DFT-PBE run on Cu2PtWO6 [#148], neutral W vacancy, 40-atom host supercell (remark: doubtful: the moment doesn't fit the electron count, so bands are partly filled on this k-mesh) finished: net spin magnetisation per cell = 2.591 μB, largest on-site spin moment = 0.210 μB
PBE+D3(BJ) run on NbW2S6 [#8], freestanding sheet, 1 ML finished: theoretical band-gap energy = 0.00 eV
SevenNet-0 (machine-learned potential) run on Cd2MgS3(11-20) [#156], 8.2 Å thin film finished: γ_surf = 0.44 J/m^2
EAM (force field) run on Au(110) [#225], 13.0 Å thin film finished: γ_surf = 0.98 J/m^2 [experiment: Au (Fm-3m): mean surface energy 1.37 J/m²]
PBE+D3(BJ) run on TaMoSe4 [P-6m2], Bi substituting for Se (next to 3 Ta), 1 in 16 finished: density of electronic states g(E) within roughly 0.4 eV on either side of the Fermi level = 0.307 states/eV per atom
SevenNet-l3i5 (machine-learned potential) run on In5GaPSbAs4 [#8] finished: mean atomic volume = 29.2 Å3/atom
DFT-r2SCAN run on InGa2Al3Sb6 [P3m1] finished: theoretical largest energy gap near the Fermi level = 0.347 eV, theoretical electronic gap between occupied and empty levels = 0.347 eV
DFT-PBEsol run on TaNb [Cmmm], (010) surface, 13.9 Å film finished: density of electronic states g(E) within roughly 0.2 eV on either side of the Fermi level = 1.353 states/eV per atom
DFT-r2SCAN run on BP [#194], freestanding sheet, 1 ML finished: IP = 5.28 eV
DFT-PBEsol run on NaLiS2 [C2/m], (010) surface, 6.9 Å film finished: γ_surf = 0.47 J/m^2
DFT-PBEsol run on NaSrAs [P-62m], (10-10) surface, 13.5 Å film finished: theoretical band-gap energy = 0.47 eV
PBE0 run on CsRbCd2Br6 [#225] finished: theoretical band-gap energy = 2.29 eV